| compound | symmetry | system | functional | remark | result |
|---|---|---|---|---|---|
| AgHf (001) surface | P4/nmm | Ag termination above Hf | r²SCAN | - | surface energy σ 1.3 J/m^2 |
| wurtzite-derived Mg2SbN3 (010) surface | - | Mg2SbN3 termination above Mg2SbN3, from the bulk band edges | r²SCAN | - | valence band maximum below the vacuum level 5.4 eV |
| polar orthorhombic zirconium oxide | - | Li_i defect | r2SCAN with HSE06 band edges | further charges may be stable | ZPL for capture of a valence-band hole (initial charge state 0) 4.79 eV; structural relaxation energy after a defect of charge 0 captures a hole 0.90 eV; mean phonon energy ħω for hole capture at q = 0 64 meV; lower bound to the Huang-Rhys S factor for hole capture at a centre in charge state 0 14.1; crossing-point barrier for nonradiative multiphonon hole capture by the center in charge state 0 4.20 eV; PL band maximum ħω_max for radiative capture of a VBM hole in charge state 0 3.89 eV |
| La0.2Ca0.8Mg2Ni9 | R-3m | random alloy | r²SCAN | - | average magnitude of the local La spin moment (atomic spheres) 0.07 μB; average magnitude of the local Ni spin moment (atomic spheres) 0.48 μB |
| GaSc3O6 | R-3 | Ni_Sc defect, in the growth limit that most favours this defect | r2SCAN with HSE06 band edges | - | defect formation energy of the +3 charge state for E_F at the valence band edge -0.33 eV; defect formation energy of the +2 charge state for E_F at the valence band edge -0.20 eV; defect formation energy of the +1 charge state for E_F at the valence band edge 0.21 eV; defect formation energy of the 0 charge state for E_F at the valence band edge 1.71 eV; defect formation energy of the -1 charge state for E_F at the valence band edge 3.66 eV; defect formation energy of the -2 charge state for E_F at the valence band edge 8.81 eV |
| Sr2Sn | Pnma | Na on Sr's site, site 4c at 0.15 0.25 0.57, in the growth that favours it most | r2SCAN with HSE06 band edges | - | defect formation energy E^f for a mid-gap Fermi level 0.14 eV |
| Mg2TeSe | I-42d | F_Se defect | r2SCAN+rVV10 with HSE06 band edges | - | number of unpaired electrons (q = +1) 0.00; number of unpaired electrons (q = 0) 1; number of unpaired electrons (q = -1) 0.00 |
| Bi2GeO5 | Cmc2_1 | V_Bi defect | r2SCAN with HSE06 band edges | further charges may be stable | E(+3/+2) - E_VBM 0.38 eV; E_CBM - E(+3/+2) 3.38 eV; E(+2/+1) - E_VBM 0.75 eV; E_CBM - E(+2/+1) 3.01 eV; E(+1/-3) - E_VBM 1.24 eV; E_CBM - E(+1/-3) 2.52 eV |